DFT results

We ran r²SCAN on a neutral Zr vacancy (VZr) in ordered Hf0.5Zr0.5O2 [I41/a] (24-atom cell) and found that its total spin magnetic moment of the cell is 4 μ_B and its largest local spin magnetic moment μ_spin is 0.671 μ_B.

We ran GGA-PBEsol on H substituting for O (HO) (site 3 of 5) in SiO2 [C2] (1 in 16) and found that its total spin magnetic moment of the cell is 1 μ_B.

When Cd substituting for In (CdIn) in ordered In0.5GaAl0.5O3 [R3] (1 in 4) is calculated with PBE+D3(BJ), the total spin magnetic moment of the cell is 1 μ_B and the largest local spin magnetic moment μ_spin is 0.123 μ_B.

When a neutral P vacancy (VP) in marcasite-type FeP2 (24-atom cell) is calculated with r²SCAN, the total spin magnetic moment of the cell is 1 μ_B and the largest local spin magnetic moment μ_spin is 0.358 μ_B.

We ran GGA-PBEsol on N substituting for O (NO) (site 5 of 6) in MgCdZnO3 [P3m1] (1 in 18) and found that its total spin magnetic moment of the cell is 0.957 μ_B and its largest local spin magnetic moment μ_spin is 0.463 μ_B.

When a neutral Mo antisite on the S site (MoS) (site 2 of 2) in 3R-MoS2 (under -1% of biaxial strain in the (0001) plane, 36-atom cell) is calculated with LDA, the total spin magnetic moment of the cell is 2 μ_B and the largest local spin magnetic moment μ_spin is 1.770 μ_B.

When a neutral N vacancy in w-BN [P63mc] (48-atom cell) is calculated with GGA-PBEsol, the total spin magnetic moment of the cell is 1 μ_B and the largest local spin magnetic moment μ_spin is 0.339 μ_B.

We ran r²SCAN on F substituting for O (FO) in ferroelectric NaNO2 (1 in 16) and found that its total spin magnetic moment of the cell is 1 μ_B and its largest local spin magnetic moment μ_spin is 0.489 μ_B.